First-principles data

LDA gives CsO3Cl in R3m a calculated band gap Eg of 4.56 eV.
AM05 predicts that ScIn2AlN4 in P2/m has a calculated band gap Eg of 0.98 eV.
HSE06 predicts that IrLiRb2Br6 in P-3m1 ((11-20) plane strained biaxially by -2.4%) has a calculated band gap Eg of 3.08 eV.
HSE06 predicts that Ru2WNbTa2 in Cmmm has a calculated band gap Eg of 0.00 eV.
HSEsol gives PdWNbZr in Immm (uniaxial strain ε = -2% along [010]) a calculated band gap Eg of 0.00 eV.
HISS predicts that AlPt2 in Fm-3m has a calculated band gap Eg of 0.00 eV.
HSE06 gives MnKTe2 in I-4m2 a calculated band gap Eg of 0.00 eV.
LDA predicts that AgZr4Mg in P4/mmm has a calculated band gap Eg of 0.00 eV.